Simulation summary

* Sr$_{3}$Mg$_{2}$CoO$_{6}$ in C2: SCAN+rVV10 (remark: doubtful: it includes the strain energy of another functional's geometry) energy relative to the composition-weighted average of SrMgO$_{2}$ and SrCoO$_{2}$ in their P3121 forms -3.598 meV/atom